Computed values

InAlP2 [P-4m2], Ni-on-Al substitution (NiAl); HSE06 hybrid DFT (remark: this method missed its lab check on levels); 0–0 transition energy for hole capture starting from charge state -2 1.77 eV; Franck–Condon shift for hole capture at charge -2 0.18 eV; average vibrational quantum for hole capture by a center of charge -2 28 meV; lower bound on the Huang–Rhys factor S for hole capture in charge state -2 6.4; classical barrier for nonradiative hole capture in charge state -2 3.49 eV; photoluminescence peak energy for radiative recombination of a valence-band hole with the defect in charge state -2 1.59 eV
MgZn7Se8 [F-43m], Au on Mg's site, an ordered alloy; HSE06 hybrid DFT; zero-phonon line (ZPL) for electron capture at q = 0 1.54 eV; Franck–Condon shift for electron capture at charge 0 0.22 eV; average phonon energy for electron capture in charge state 0 24 meV; lower bound on the Huang–Rhys factor S for electron capture in charge state 0 9.2; classical activation energy for non-radiative electron capture by a centre of charge 0 1.96 eV; peak emission energy E_em for electron capture at charge 0 (if radiative) 1.32 eV
monoclinic As2Se3 [P21/c], Ba on As's site, on the 4e site with 3 Se neighbours at a mean 2.42 Å; r2SCAN+rVV10 with HSE06 band edges (remark: this method missed its lab check on levels); zero-phonon line (ZPL) for electron capture at q = 0 1.44 eV; Franck–Condon shift for electron capture at charge 0 0.74 eV; average phonon energy for electron capture in charge state 0 13 meV; lower bound on the Huang–Rhys factor S for electron capture in charge state 0 57.4; classical activation energy for non-radiative electron capture by a centre of charge 0 0.16 eV; emission linewidth at 300 K for electron capture by the 0 charge state 0.47 eV
ScAl7N8 [Cm], Mn-on-Al substitution (MnAl), ordered alloy, Wyckoff position 2a, coordinated by 4 N at an average distance of 1.91 Å; HSE06 hybrid DFT (remark: this method missed its lab check on levels); zero-phonon line (ZPL) for electron capture at q = 0 3.25 eV; Franck–Condon shift for electron capture at charge 0 0.96 eV; average phonon energy for electron capture in charge state 0 73 meV; lower bound on the Huang–Rhys factor S for electron capture in charge state 0 13.2; classical activation energy for non-radiative electron capture by a centre of charge 0 1.37 eV; peak emission energy E_em for electron capture at charge 0 (if radiative) 2.29 eV
MgZnO2 [Pmc21], Pb on Zn's site, an ordered alloy; DD-RSH-CAM; zero-phonon line (ZPL) for electron capture at q = +2 2.91 eV; Franck–Condon shift for electron capture at charge +2 1.11 eV; average phonon energy for electron capture in charge state +2 71 meV; lower bound on the Huang–Rhys factor S for electron capture in charge state +2 15.6; classical activation energy for non-radiative electron capture by a centre of charge +2 0.73 eV; peak emission energy E_em for electron capture at charge +2 (if radiative) 1.80 eV
luzonite Ga3AlAs4, Pt in an interstitial position (Pt_i), chemically ordered alloy; DD-RSH-CAM (remark: a lower state may be missing; this method missed its lab check on levels); zero-phonon line (ZPL) for electron capture at q = +1 1.65 eV; Franck–Condon shift for electron capture at charge +1 0.18 eV; average phonon energy for electron capture in charge state +1 24 meV; lower bound on the Huang–Rhys factor S for electron capture in charge state +1 7.6; classical activation energy for non-radiative electron capture by a centre of charge +1 2.94 eV; peak emission energy E_em for electron capture at charge +1 (if radiative) 1.47 eV
MgZn3Se4 [P-43m], Ta-on-Zn substitution (TaZn), chemically ordered alloy; DD-RSH-CAM; zero-phonon line (ZPL) for electron capture at q = +2 2.06 eV; Franck–Condon shift for electron capture at charge +2 0.37 eV; average phonon energy for electron capture in charge state +2 29 meV; lower bound on the Huang–Rhys factor S for electron capture in charge state +2 12.9; classical activation energy for non-radiative electron capture by a centre of charge +2 1.92 eV; peak emission energy E_em for electron capture at charge +2 (if radiative) 1.69 eV
Zn4SeS3 [P-43m], Al in an interstitial position (Al_i), chemically ordered alloy; DD-RSH-CAM (remark: a lower state may be missing; a charge may not be stable; the guest may have taken a host atom's site; this method missed its lab check on levels); 0–0 transition energy for hole capture starting from charge state +2 2.17 eV; Franck–Condon shift for hole capture at charge +2 0.84 eV; photoluminescence peak energy for radiative recombination of a valence-band hole with the defect in charge state +2 1.33 eV; emission bandwidth at 300 K for hole capture by a center of charge +2 0.52 eV
zirconium silicate [I41/amd], Ir-on-Si substitution (IrSi); DD-RSH-CAM; 0–0 transition energy for hole capture starting from charge state -1 4.62 eV; Franck–Condon shift for hole capture at charge -1 0.89 eV; average vibrational quantum for hole capture by a center of charge -1 86 meV; lower bound on the Huang–Rhys factor S for hole capture in charge state -1 10.3; classical barrier for nonradiative hole capture in charge state -1 3.91 eV; photoluminescence peak energy for radiative recombination of a valence-band hole with the defect in charge state -1 3.73 eV
Ga3AlP4 [P-43m], B-on-P substitution (BP), chemically ordered alloy; HSE06 hybrid DFT; zero-phonon line (ZPL) for electron capture at q = -1 1.49 eV; Franck–Condon shift for electron capture at charge -1 0.26 eV; average phonon energy for electron capture in charge state -1 49 meV; lower bound on the Huang–Rhys factor S for electron capture in charge state -1 5.4; classical activation energy for non-radiative electron capture by a centre of charge -1 1.43 eV; peak emission energy E_em for electron capture at charge -1 (if radiative) 1.23 eV
rhombohedral LaAlO3 [R-3c], B on La's site; DD-RSH-CAM (remark: a lower state may be missing); zero-phonon line (ZPL) for electron capture at q = +1 5.07 eV; Franck–Condon shift for electron capture at charge +1 1.42 eV; average phonon energy for electron capture in charge state +1 63 meV; lower bound on the Huang–Rhys factor S for electron capture in charge state +1 22.7; classical activation energy for non-radiative electron capture by a centre of charge +1 2.34 eV; peak emission energy E_em for electron capture at charge +1 (if radiative) 3.65 eV
YAG (YAG), Ce-on-Y substitution (CeY); HSE06 hybrid DFT (remark: not checked against measurements); zero-phonon line (ZPL) for electron capture at q = +1 3.22 eV; Franck–Condon shift for electron capture at charge +1 1.12 eV; average phonon energy for electron capture in charge state +1 79 meV; lower bound on the Huang–Rhys factor S for electron capture in charge state +1 14.3; classical activation energy for non-radiative electron capture by a centre of charge +1 0.98 eV; peak emission energy E_em for electron capture at charge +1 (if radiative) 2.10 eV
zinc-blende ZnS, Bi-on-S substitution (BiS); r2SCAN with HSE06 band edges (remark: this method missed its lab check on levels); 0–0 transition energy for hole capture starting from charge state -1 1.87 eV; Franck–Condon shift for hole capture at charge -1 0.36 eV; average vibrational quantum for hole capture by a center of charge -1 28 meV; lower bound on the Huang–Rhys factor S for hole capture in charge state -1 12.8; classical barrier for nonradiative hole capture in charge state -1 1.61 eV; emission bandwidth at 300 K for hole capture by a center of charge -1 0.33 eV
Al2SbAs [P-4m2], Pd in an interstitial position (Pd_i), chemically ordered alloy; HSE06 hybrid DFT (remark: a lower state may be missing; this method missed its lab check on levels); zero-phonon line (ZPL) for electron capture at q = +1 1.10 eV
silicon carbodiimide nitride [Aea2], Li-on-C substitution (LiC); r2SCAN with HSE06 band edges; zero-phonon line (ZPL) for electron capture at q = +1 2.91 eV; Franck–Condon shift for electron capture at charge +1 1.46 eV; emission linewidth at 300 K for electron capture by the +1 charge state 0.85 eV
MgZnSe2 [P-4m2], Ge-on-Zn substitution (GeZn), chemically ordered alloy; DD-RSH-CAM (remark: a charge may not be stable); zero-phonon line (ZPL) for electron capture at q = +2 1.96 eV; Franck–Condon shift for electron capture at charge +2 0.71 eV; average phonon energy for electron capture in charge state +2 27 meV; lower bound on the Huang–Rhys factor S for electron capture in charge state +2 26.8; classical activation energy for non-radiative electron capture by a centre of charge +2 0.55 eV; peak emission energy E_em for electron capture at charge +2 (if radiative) 1.25 eV